DFT (PBEsol) run on rhombohedral YScIn₂N₄ (R-3m, No. 166), +0.8% strain applied along the [0001] axis finished: unit-cell edge length a = 3.322 angstrom, c-axis length = 31.76 angstrom, mass density = 6.887 g/cc, mean nearest-neighbour (NN) spacing = 2.318 angstrom, minimum first-shell coordination distance d_min of Sc = 2.272 angstrom, largest Sc–ligand distance in the first coordination shell = 2.272 angstrom
DFT (PBEsol) run on orthorhombic Ca₃MgO₄ (Cmmm, No. 65) finished: calculated band gap E_g = 3.84 eV
DFT (PBEsol) run on tetragonal Sc₄La (I4/m, No. 87) (remark: doubtful) finished: e-ph resistivity at 300 K (I ∥ ab) = 149.4 uOhm cm, 300 K lattice-scattering resistivity along c = 115.8 uOhm cm, electron-phonon interaction constant lambda = 0.920, electron mean free path (EMFP) at 300 K = 1.202 nm
MACE-MPA-0 (machine-learned potential) run on rhombohedral ScAuS₂ (R3m, No. 160) finished: volume = 21.1 A^3/atom
PET-OMat-S (machine-learned potential) run on trigonal CaAg₂Te₂ (P-3m1, No. 164) finished: volume = 28.0 A^3/atom
r2SCAN meta-GGA run on SnNb2O6 (C2/c), -2.4% uniaxial strain along [100] (remark: without LO-TO splitting) finished: highest phonon wavenumber at q = 0 (without LO–TO splitting) = 893 cm-1
PET-OMat-S+D3(BJ) (machine-learned potential) run on hexagonal Cs₂AgAuTe₂ (P-6m2, No. 187) finished: volume = 36.5 A^3/atom
SevenNet-0 (machine-learned potential) run on trigonal GaB₂P₃ (P3m1, No. 156) finished: volume = 14.1 A^3/atom